tetragonal Mn3PN4 in I-42m / DFT-r2SCAN / enthalpy of formation: -0.65 eV/atom
orthorhombic La2MnGe4 in Amm2 / DFT-r2SCAN / cell volume per atom: 22.9 Å^3/atom
trigonal Lu2Hf2BS3 in P-3m1 / DFT-PBE / G: 81.2 GPa / elastic modulus: 199 GPa
LiCrTe2 in I41/amd / DFT-r2SCAN / enthalpy of formation: -0.62 eV/atom
tetragonal Ni2(PO4)F in I4_1/amd / r²SCAN+U / E(lowest non-FM order) − E(FM): -10 meV per magnetic atom
tetragonal SrPd2O4 in I4_1/a / DFT-r2SCAN / density: 6.52 g cm⁻³ / energy relative to the most stable decomposition products: 48 meV/atom / atomization energy per atom: 4.36 eV/atom / N(EF): 0.34 per eV per atom
orthorhombic La13Mn2Cu2Ag2 in Immm / DFT-r2SCAN / largest site-resolved magnetic moment: 3.67 Bohr magnetons / spontaneous magnetization: 0.00 T / abs(P(EF)): 0.0 % / E(lowest non-FM order) − E(FM): -122 meV per magnetic atom
tetragonal WNi2Ir in I-4m2 / DFT-PBE / density: 15.75 g cm⁻³ / atomization energy per atom: 6.52 eV/atom / N(EF): 0.67 per eV per atom
orthorhombic RbNbB2O6 in Pmn2_1 / DFT-HSE06 / enthalpy of formation: -2.60 eV/atom
hexagonal strontium nickelate in P6_3/mmc / DFT-PBEsol / total magnetic moment per atom: 0.00 μ_B/atom
monoclinic Rh4PbBiSb2 in Pm, spin-restricted / DFT-r2SCAN / G: 47 GPa / elastic modulus: 124 GPa
tetragonal Ta6Os3Cu in P4/mmm / DFT-PBE / density: 17.40 g cm⁻³ / energy relative to the most stable decomposition products: 110 meV/atom / atomization energy per atom: 7.94 eV/atom / N(EF): 0.67 per eV per atom